compound  space group  functional  mixing energy relative to Sr2HgGe and Ca2HgGe in the Fm-3m structure [meV/atom]
Sr3CaHg2Ge2  P-4m2  MS-B86bl  8.161